Simulation summary

compound; system; theory; remark; average two-dimensional elastic modulus E_2D [N/m]
tungsten(IV) telluride (WTe2); sheet; PET-MAD-S 1.6 (machine-learned potential); -; 66.15
moly disulfide (MoS2); sheet; DFT-LDA; -; 138.6
ordered CdS0.5Se0.5; sheet; PET-OMAD-S (machine-learned potential); -; 61.81
arsenic (As); sheet; PBEsol+D3(BJ); -; 41.73
GeSSb2Te3; sheet; PET-OMat-S (machine-learned potential); -; 54.22
WMoTe4; sheet; GGA-PBE; -; 81.96
BiSbTe3; sheet; GGA-PBE; -; 51.77
molybdenum(IV) selenide (MoSe2); sheet; revPBE; -; 96.34
ordered AlSe0.5S0.5; sheet; GGA-PBEsol; -; 75.56
gallium monosulfide (GaS); sheet; MACE-MPA-0 (machine-learned potential); -; 81.11
germanium(II) selenide (GeSe); sheet; GGA-PBEsol; -; 46.47
GeS4Sb2; sheet; GGA-PBEsol; -; 92.86
HfSSe; sheet; DFT-LDA; -; 77.53
Sn2SSe; sheet; DFT-LDA; -; 38.21
GeSSe; sheet; GGA-PBE; -; 60.19
TiSSe; sheet; GGA-PBEsol; -; 75.67
tantalum(IV) selenide (TaSe2); sheet; CHGNet 0.3.0 (machine-learned potential); -; 42.91
BiInSeTe2; sheet; GGA-PBE; -; 50.78
lead tin iodide PbSnI4; sheet; GGA-PBE; -; 13.99
ordered In0.5Ga0.5O; sheet; GGA-PBE; -; 90.29
indium(II) selenide (InSe); sheet; MACE-MPA-0+D3(BJ) (machine-learned potential); -; 50.34
ReSSe; sheet; PET-OMAD-S (machine-learned potential); -; 90.99
AlAs2B; sheet; CHGNet 0.3.0 (machine-learned potential); doubtful: it relaxed to a cell whose proportions differ from the given one's by over 8%; 29.25
SSeZr; sheet; GGA-PBE; -; 69.03